Computed values

bromellite (BeO), interstitial Fe (Feᵢ); r2SCAN with HSE06 band edges (remark: a lower state may be missing; the guest may have taken a host atom's site; such peaks were too low in GaN); emission peak if radiative (electron capture at charge +2): 4.19 eV
zinc oxide ZnO, B substituting for O (B_O); r2SCAN with HSE06 band edges (remark: an unsure finite-size correction; such peaks were too low in GaN); emission peak if radiative (electron capture at charge +5): 0.90 eV
alpha-GeSe, Pt substituting for Ge (Pt_Ge); r2SCAN+rVV10 with HSE06 band edges (remark: such peaks were too low in GaN); emission peak if radiative (electron capture at charge -1): 0.67 eV
tetragonal PbTiO₃ (space group P4mm), vanadium substituting for Ti; r2SCAN with HSE06 band edges (remark: such peaks were too low in GaN; this method missed its lab check on levels); emission peak if radiative (electron capture at charge +1): 1.00 eV